Computed values

We ran LAK on r2SCAN geometries on an In atom (bonded to 5 O; 2.68 Å from the defect) at an O vacancy (charge +2; the missing O was bonded to 1 In and 3 Zn; nearest metals Zn at 2.2 Å, Zn at 2.6 Å, In at 2.7 Å, Zn at 2.7 Å and Zn at 3.3 Å) in amorphous In-Ga-Zn oxide (In:Ga:Zn = 3:1:1) (remark: such values missed their lab check, which had only other elements; a learned potential made the glass; the sign means little, as η is near 1) and found that its C_Q(¹¹⁵In) is -296 MHz.
We ran r2SCAN on an In atom (with a share of the trapped electrons; neighbours O at 2.06, 2.10, 2.24 and 2.60 Å; nearest metal In at 2.78 Å; 4.71 Å from the defect) at interstitial H (charge -1; as a hydroxyl; nearest metals Zn at 2.3 Å, Zn at 2.6 Å, In at 2.9 Å, In at 3.0 Å and In at 3.3 Å) in underdense amorphous InGaZnO4 of density 5.24 g/cm³ (remark: such values missed their lab check, which had only other elements; a learned potential made the glass; metals trap two of the electrons, and in HSE06 such forms are almost never as stable as charge +1; the sign means little, as η is near 1) and found that its C_Q(¹¹⁵In) is -226 MHz and its ηQ is 0.96.
We ran r2SCAN on an In atom (bonded to 4 O at 2.01 to 2.13 Å) in amorphous In-Zn-O with In:Zn = 5:1 (no defects, quench #1) (remark: such values missed their lab check, which had only other elements; a learned potential made the glass) and found that its C_Q(¹¹⁵In) is 310 MHz and its ηQ is 0.71.
We ran LAK on r2SCAN geometries on an In atom (bonded to 6 O; 3.31 Å from the defect) at interstitial H (charge -1; as H on metal; nearest metals Zn at 1.6 Å, Zn at 1.7 Å, Zn at 2.6 Å, Zn at 2.6 Å and Zn at 2.8 Å) in amorphous In-Zn-O with In:Zn = 1:3 (remark: such values missed their lab check, which had only other elements; a learned potential made the glass; usually not the lowest form at this charge; includes a lasting rearrangement of the glass) and found that its C_Q(¹¹⁵In) is 139 MHz.